TiIn (space group R-3m) by DFT (PBE) -> mean atomic volume 20.1 Å³ per atom
In2GaSb3 (space group Imm2) by r2SCAN meta-GGA -> a 4.530 Å, cell parameter along the b axis 13.60 Å, c-axis lattice parameter 6.427 Å, density ρ 5.573 g/cm3, mean nearest-neighbor separation 2.720 Å
FeZn2As2O8 (space group P2_1/c) by r2SCAN meta-GGA -> maximum local spin moment 3.680 Bohr magnetons
Ga4Se3S (space group P3m1), -2% biaxial strain in the (0001) plane by optB86b-vdW -> direction-averaged hole mass mh (harmonic mean) 0.292 mₑ
RuCo3Si8 (space group Cmmm), at 10 GPa by DFT (PBE) -> N(E) within ~0.4 eV of EF 0.385 states/eV per atom
CuNi2AgAl4 (space group P4/mmm) by DFT-LDA -> N(E) within ~0.2 eV of EF 0.223 states/eV per atom
ZrWN2 (space group P-6m2) by DFT (PBEsol) -> N(E) within ~0.2 eV of EF 0.161 states/eV per atom, Fermi velocity averaged over the Fermi surface 2.949 10⁵ m/s
cubic KNbO3, at 6 GPa by HSE06@PBE -> calculated energy band gap 3.48 eV
InBNAs (space group R3m) by DFT (PBEsol) (remark: without LO-TO splitting) -> highest optical phonon frequency at Γ 942 cm⁻¹
Al2PAs (space group P3m1) by DFT-LDA -> Voigt–Reuss–Hill shear modulus 44.35 GPa, Young's modulus E in the Hill approximation 112.5 GPa, C11 146.7 GPa, C12 55.08 GPa, C13 39.81 GPa
CoRu3Si4 (space group Pm), at 6 GPa by DFT-LDA -> N(E) within ~0.2 eV of EF 0.645 states/eV per atom, spin polarisation in the vicinity of the Fermi level 2.12 %, maximum local spin moment 0.186 Bohr magnetons
Ti3SeS2 (space group Cm), +1.6% uniaxial strain along [100], other dimensions held by DFT (PBEsol) -> ΔE vs. the undeformed cell 3.896 meV per atom, uniaxial normal stress (compression negative) 5.073 GPa